crystal  case  theory  remark  isotropic ⁶⁹Ga hyperfine coupling a [MHz]  axial ⁶⁹Ga hyperfine coupling b (A∥ = a + 2b) [MHz]
wurtzite gallium nitride  aluminum–vacancy defect pair (AlGa–VGa), charge 0, spin 3/2, about Cs symmetry, nucleus: Ga with 4 N at 1.93 to 1.95 Å, 1.93 Å from the atom with the most spin, mean of 2 alike  DD-PBE0 on HSE06 geometries  the isotropic part lacks core polarization  -28.7  1.02